First-principles data

Formula; Symmetry; Case; Method; Remark; Result
Al2Y; Fd-3m, No. 227; point defect Cl_Y; LAK + defect scattering theory; not checked against measurements; Δρ_0/c in the dilute limit 48.9 μΩ cm per at.%
Cl-loss channel forming SiBrI2⁻ in DEA to gaseous SiClBrI2; -; -; PBE0-D3(BJ)//ωB97X-D3(BJ); not checked against measurements; E_th (thermochemical, 0 K) 1.16 eV